DFT-PBEsol predicts that FGaH2 (space group P4/mmm) has a density of states within about 0.2 eV of the Fermi energy of 0.063 states/eV per atom.

HSE06@PBE gives F2HK (space group I4/mcm) ((110) biaxial strain, ε = +2.4%) a theoretical VBM–CBM gap of 9.54 eV.

hybrid DFT (HSE06) gives an ultrathin sheet of BiBr6Sb an ionization potential of 7.28 eV.

DFT-PBE predicts that Ru2TaTi (space group P4/mmm) has a lowest Γ-point phonon frequency excluding acoustic modes (imaginary reported as negative) of 122.5 cm-1.

DFT (r2SCAN) gives AlInO3 (space group R32) (remark: doubtful) a hole effective mass mh* harmonically averaged over directions of 1.843 m_0.

DFT-PBEsol gives Cd5MgSe6 (space group P-3m1) a theoretical VBM–CBM gap of 0.00 eV.

PBE0 gives Ga2InAlP4 (space group P3m1) a theoretical direct band gap of 2.392 eV.

revPBE gives SnTa (space group P-3m1) (remark: doubtful) a density of states within about 0.2 eV of the Fermi energy of 0.625 states/eV per atom.

DFT-PBE predicts that HINaRb (space group P4mm) (+1% strain applied along the [001] axis) has a theoretical direct band gap of 3.613 eV.

PET-OMat-S (machine-learned potential) gives C3HfVW (space group P-3m1) (0% unlike-species pairs, P-3m1 ordering) a ΔE relative to the P3m1 configuration of 32.37 meV atom⁻¹.

DFT-PBE predicts that cubic Mn3O4 has a theoretical VBM–CBM gap of 0.00 eV.

MACE-MPA-0 (machine-learned potential) predicts that CrNbCSi (space group R3m) has a V/N of 12.5 Å³ per atom.